Q: What does r2SCAN meta-GGA give for ScPd4Ga intermetallic (C2/m, monoclinic)?
A: The partial DOS of Sc 3d states at EF per eV and Sc atom is 0.41, the partial DOS of Pd 4d states at EF per eV and Pd atom is 0.16, the partial DOS of Ga 4s states at EF per eV and Ga atom is 0.076 and the partial DOS of Ga 4p states at EF per eV and Ga atom is 0.38.

Task: estimate the r2SCAN meta-GGA result for palladium silicide (Pd2Si) (R-3m, rhombohedral).
Answer: partial DOS of Pd 4d states at EF per eV and Pd atom 0.13 and partial DOS of Si 3p states at EF per eV and Si atom 0.25

Q: What does r2SCAN meta-GGA give for CrFe3Rh12 intermetallic (P4/mmm, tetragonal)?
A: The partial DOS of Cr 3d states at EF per eV and Cr atom is 0.83, the partial DOS of Fe 3d states at EF per eV and Fe atom is 0.44 and the partial DOS of Rh 4d states at EF per eV and Rh atom is 0.82.

Task: estimate the r2SCAN meta-GGA result for RhPtZnAl intermetallic (P4mm, tetragonal).
Answer: partial DOS of Rh 4d states at EF per eV and Rh atom 0.37, partial DOS of Pt 5d states at EF per eV and Pt atom 0.25, partial DOS of Zn 3d states at EF per eV and Zn atom 0.008 and partial DOS of Al 3p states at EF per eV and Al atom 0.20